| Compound | Symmetry | Functional | Result |
|---|---|---|---|
| TaZrS4 | P2/m | vdW-DF-cx | average DOS within approximately ±0.4 eV of the Fermi level 0.352 states/eV per atom |
| Ga2In2SSeTe2 | Cm | r2SCAN+D3(BJ) | hole eff. mass (directional harmonic avg.) 0.258 m0; excess enthalpy over a mechanical mixture of Cm In4Te2SeS and Cm Ga4Te2SeS 9.300 meV atom⁻¹ |